Calculated properties

formula  system  functional  remark  bond length d(Ta-H) [Å]  smallest bond length d(Ta–Ta) [Å]  Ta-Ta bond length (max) [Å]  bond length between surface Ta and adsorbate Br [Å]
pristine Ta(110)  surface Ta atom (bonded to H and 10 Ta, and to Br of the adsorbate; 0.1 Å above the adsorbate-free surface's top heavy atom) beside reacted HBr (split into Br (on Ta) and H (on Ta)), coverage 0.81 per nm²  r²SCAN+rVV10  other products may be lower  2.03  2.81  3.31  2.94